MnMg$_7$As$_4$ (P$\bar{4}$2m, No. 111), under 2 GPa
functional: DFT-PBE
mean atomic volume: 22 Å³ per atom